| compound | symmetry | theory | remark | mixing energy relative to Co3PtSi4 and Co3NiSi4 in the R3 structure [meV per atom] |
|---|---|---|---|---|
| rhombohedral Co6NiPtSi8 | R3, #146 | PBEsol | doubtful: it includes the strain energy of another functional's geometry | 1.631 |